GaB3N2P2 (Imm2, #44) (+0.8% (010) biaxial strain) was studied in GFN1-xTB (tight binding), where its lowest Γ-point phonon frequency excluding acoustic modes (imaginary reported as negative) equals -77.54 cm^-1. WMoTe4 (P-6m2, #187) was studied in rev-vdW-DF2, where its lowest Γ-point phonon frequency excluding acoustic modes (imaginary reported as negative) equals 23.68 cm^-1.